Simulation summary

Q: What does r²SCAN give for In2Sn5 in No. 166?
A: The interband ε2 (0.5 eV) is 145, the interband ε2 (0.75 eV) is 74, the interband ε2 (1 eV) is 56, the interband ε2 (1.25 eV) is 39, the interband ε2 (1.5 eV) is 31 and the interband ε2 (2 eV) is 24.